Simulation summary

Compound  Symmetry  Theory  Remark  Formation energy from the elements [eV atom⁻¹]
Al4 As7 N1 Sb4  R3m, rhombohedral  DFT (LDA)  doubtful: it includes the strain energy of another functional's geometry  0.0
Hf2 N4 Ti1 V1  Pmm2, orthorhombic  DFT (PBEsol)  -  -1.7